Calculated properties

At the DFT (PBE) level, Ag3SI [No. 146] shows a theoretical minimum vertical band gap of 0.857 eV. Measurements on Ag3SI (α, Im-3m) find an optical gap of 1.47 eV (298 K, quenched, photoacoustic spectroscopy).

At the MACE-MPA-0 (machine-learned potential) level, AgTe3 [No. 229] shows a frequency of the lowest Γ-point optical mode (negative values denote imaginary frequencies) of 55.01 cm^-1.

According to Stillinger-Weber (force field), ordered Cd0.25Hg0.25Zn0.5S [No. 8] (-3.6% biaxial strain in the (010) plane, other dimensions held) has a strain energy of 38.38 meV per atom and a mean biaxial stress (tension positive) of -8.313 GPa.

At the HSE06@PBE level, MgZnO2 [R3m] shows a theoretical VBM–CBM gap of 3.45 eV. In the lab, Mg0.5Zn0.5O (alloy) shows a band gap of 4.5 eV (film, metastable solid solution).

According to PET-OMAD-S (machine-learned potential), GaScN2 [C2/m] has an atomic volume of 10.4 Å³ per atom.

According to rigid-ion Morse (force field), ordered SrZr0.5Ti0.5O3 [No. 87] (+1.5% biaxial strain in the (100) plane) has a strain energy of 5.703 meV per atom and a mean biaxial stress (tension positive) of 4.542 GPa.

According to DFT (r2SCAN), Sr2ZrSnO6 [No. 123] (on the lattice of Ba2ZrSnO6) (remark: doubtful) has an electron effective mass m* of 0.37 m0.

According to PET-OMat-S (machine-learned potential), antiperovskite Fe3GaC has a frequency of the lowest Γ-point optical mode (negative values denote imaginary frequencies) of 157.0 cm^-1.

According to RPBE, ordered VW0.5Mo0.5S4 [No. 187] (+1.5% biaxial strain in the (0001) plane) has an electronic density of states near the Fermi level (within about 0.4 eV) of 0.256 states/eV per atom, a spin polarisation near the Fermi level of -26.29 % and a maximum local spin moment of 0.752 Bohr magnetons.

At the DFT (PBE) level, Mg3Au [No. 194] (+1.6% biaxial strain in the (0001) plane, other dimensions held) shows a mean NN distance of 2.772 Å, a shortest bond length from Mg to its first coordination sphere of 2.761 Å and a longest Mg bond length in the first coordination shell of 3.133 Å.

At the DFT (PBEsol) level, Na2TiO3 [No. 71] shows an incompressibility of 113 GPa.

According to DFT (PBE), AuGaBi2 [No. 156] (remark: doubtful) has a mean Fermi velocity ⟨vF⟩ of 6.179 10⁵ m/s.